CNb₂ in P3̄m1, (0001)-oriented surface by r²SCAN -> surface energy 2.62 J/m²
Cd₃IrLa₃ in R3̄, (145̄0)-oriented surface by r²SCAN -> surface energy 0.81 J/m²
MnO₄SiZn in R3̄, (112̄0)-oriented surface by r2SCAN+U -> surface energy 0.97 J/m²
MgNa₂Te₂ in Ibam, (211)-oriented surface by r²SCAN -> surface energy 0.30 J/m²
AuBr₄Tl in C2/c, (101̄)-oriented surface by r2SCAN+rVV10 -> surface energy 0.19 J/m²
ordered Rb₀.₂₅K₀.₇₅Li₃SiO₄ in I4/m, (130)-oriented surface by r²SCAN -> surface energy 0.75 J/m²
BiOS in Cmce, (201) surface by r2SCAN+rVV10 (remark: perhaps lowered by a distortion) -> surface energy 0.57 J/m²
Pt₄RbSi₄ in I4/m, (100)-oriented surface by r²SCAN -> surface energy 1.00 J/m²
Cl₆Cs₂MoNa double perovskite, (331)-oriented surface by r2SCAN+U+rVV10 -> surface energy 0.38 J/m²
ordered Mg₀.₅Cd₀.₂₅Zn₀.₂₅Se in I4̄2m, (102)-oriented surface by r2SCAN+rVV10 -> surface energy 0.57 J/m²
HfO₃Sr in Pnma, (121)-oriented surface by r²SCAN -> surface energy 1.43 J/m²
B₂Ni₃Zn in C2/m, (112̄)-oriented surface, nonmagnetic calculation by r²SCAN -> surface energy 1.97 J/m²
anti-ThCr2Si2-type BiGd₂O₂, (102)-oriented surface by r2SCAN+rVV10 -> surface energy 1.02 J/m²
A15 PdV₃ in Pm3̄n, (110)-oriented surface by r²SCAN -> surface energy 2.58 J/m²
CaTi4(PO4)6 in R-3, (10-14) surface by r²SCAN -> surface energy 0.95 J/m²
NiAs-type CrSb, (202̄1)-oriented surface by r²SCAN -> surface energy 1.16 J/m²